- rock-salt lead monosulfide [Fm-3m], (001) face, film 8.8 angstroms in thickness: PBE electron affinity 3.25 eV [experimental value: PbS (Fm-3m): electron affinity = 4.6 eV (300 K)]
- zinc-blende boron nitride, (110) face, film 9.0 angstroms in thickness: PBE0@PBE electron affinity 3.48 eV [experimental value: BN (cubic, F-43m): electron affinity = -0.3 eV]
- hafnium(IV) selenide (HfSe2), freestanding sheet, +1% in-plane biaxial strain: PBEsol electron affinity 5.01 eV
- rhombohedral zinc silicon nitride (ZnSiN2) [R3m], (11-20) face, film 4.6 angstroms in thickness: HSE06@PBE electron affinity 4.20 eV